First-principles data

When KLaS2 (R-3m) is calculated with r2SCAN+rVV10, without spin-orbit coupling, over all directions, the average electron effective mass is 0.69 m0.